F-covered GaAs(110) at a coverage of 5.9 F atoms/nm², starting from the clean surface, 1.35 nm² supercell; r²SCAN+rVV10 (remark: a rebuilt layer, which a real surface needn't reach; this method missed its lab check on level shifts); valence band maximum of the slab's upper half relative to vacuum -6.85 eV; E_LUMO − E_vac for the upper half of the slab -5.42 eV
tetragonal SrTiO3(001) surface with SrO termination, bare to begin with, plus 7.4 adsorbed HF per nm², 1.21 nm² supercell; r²SCAN+rVV10 (remark: a rebuilt layer, which a real surface needn't reach); valence band maximum of the slab's upper half relative to vacuum -6.38 eV; E_LUMO − E_vac for the upper half of the slab -3.91 eV
GaN(10-10), with one OH on each top Ga and one H on each top N, after adsorbing 2.0 HCl per nm², 0.99 nm² cell; r²SCAN+rVV10; valence band maximum of the slab's upper half relative to vacuum -6.92 eV; E_LUMO − E_vac for the upper half of the slab -3.98 eV